Calculated properties

Q: What does LAK on r2SCAN geometries give for an In atom (bonded to 5 O at 2.01 to 2.36 Å) in amorphous form of InGaZnO4 (sample 4, generated by quenching, no defect introduced) (remark: such values missed their lab check, which had only other elements; a learned potential made the glass)?
A: The quadrupole coupling C_Q of ¹¹⁵In is -249 MHz.